Task: estimate the HSE06 + one-dimensional multiphonon theory result for the vacancy–Si complex (V_O–Si_Ga) in InGaZnO4 (P2/m) (with its cations ordered, on the O site with 2 Ga + 2 Zn neighbours at a mean 1.99 Å, net spin 1 μB at charge +2 and 0 μB at charge +1, in a metastable form at charge +2) (remark: one charge is never the lowest (negative U); the pair isn't bound at some charges; other routes probably dominate; depends on where the coupling is taken; such values missed their lab check badly, and real capture can be far faster).
Answer: hole trapping cross-section at 300 K, direct multiphonon mechanism, trap charge +1 before capture 4.6e-20 cm², hole trapping cross-section at 150 K, direct multiphonon mechanism, trap charge +1 before capture 3.4e-21 cm², hole trapping cross-section at 450 K, direct multiphonon mechanism, trap charge +1 before capture 1.5e-19 cm², direct multiphonon hole capture coefficient at 300 K for the defect in charge state +1 3.7e-13 cm³/s and local Arrhenius activation energy of the cross-section for capturing a hole at charge +1, near 300 K 0.08 eV

Q: What does r2SCAN+rVV10 give for the reaction O-H* + Ru(tmm)(CO)3 → O-Ru(CO)3(tmm·H)* (Ru(tmm)(CO)3 = tricarbonyl(trimethylenemethane)ruthenium) at a full inhibitor layer of pivalic acid (bound by tBuCOOH + OH* → C5H9O2* + H2O; 2.8 per nm²), less one molecule per cell, on amorphous SiO2 surface bearing 4.1 OH groups per nm² (1.45 nm² cell) (remark: an unconfirmed saddle; one patch of a glass that a learned potential made; the slab has a lower form)?
A: The q_Bader of the reacting O atom at the transition state is -1.51 e, the q_Bader of the reacting H atom at the transition state is 0.31 e, the q_Bader of the reacting Ru atom at the transition state is 0.98 e and the q_Bader of the reacting C atom at the transition state is -0.20 e.